First-principles data

LDA gives monoclinic ZrTiSe₄ (P2/m, no. 10) ((001) in-plane biaxial strain of -3%) a density of electronic states g(E) within roughly 0.2 eV on either side of the Fermi level of 0.239 states/eV per atom, a strain energy per atom of 12.87 meV per atom and an average in-plane stress (σxx + σyy)/2 (tensile > 0) of -3.348 GPa.
HSE06 predicts that orthorhombic ZrPdSi (Pnma, no. 62) ((001) in-plane biaxial strain of +1.5%) has a calculated bandgap energy of 0.00 eV.